First-principles data

Compound & Symmetry & System & Functional & Result \\
\hline
Li3FeN2 & C2/c & - & revTPSS & density of states within about 0.4 eV of the Fermi level 0.313 states/eV per atom; spin polarisation near the Fermi level -52.08 %; largest spin moment on one atom 0.829 μB \\
rhodium & #225 & (111) slab, 6.5-Å-thick slab & PW91 & density of states within about 0.2 eV of the Fermi level 1.811 states/eV per atom \\
HfTiN & #65 & (010) slab, 14.9-Å-thick slab & r²SCAN & work function 3.60 eV \\
Mo3WS5Se3 & P3m1 & neutral S-on-Se antisite (site 2 of 3), 36-atom cell & SCAN & computed widest gap near the Fermi level 0.735 eV; computed gap between filled and empty levels 0.735 eV \\